Simulation summary

compound; symmetry; case; method; volume [Å³ per atom]
Li2TaNbO6; C2/m; -; PBE+U; 12.6
AuCuIn2; P-3m1; -; PET-OMat-S (machine-learned potential); 21.3
CdHgSe2; P3m1; -; DFT (PBEsol); 28.7
Hf2Zr3VN6; C2; ε_[010] = +3%, uniaxial; DFT (PBEsol); 11.3
ScTaIn2As2; F222; (001)-plane biaxial strain: +0.75%; SevenNet-l3i5 (machine-learned potential); 19.8
Nb2WCrN4; Amm2; -; DFT (PBEsol); 9.9
Al6P5As; P3m1; (0001)-plane biaxial strain: +2%; DFT-LDA; 21.0
SnGe3Si; R3m; -; PET-MAD-S 1.6 (machine-learned potential); 24.6